First-principles data

antipolar Pbca-ZrO2 with 6.25% of the host cations replaced by silicon, clamped to the polar phase's (001) plane at -1% biaxial strain, in its own lowest orientation, one quasi-random Zr30Si2O64 cell by r²SCAN+rVV10 -> V/N_cation 33.30 Å3, half the trace of the in-plane stress tensor (tensile positive) 0.9 GPa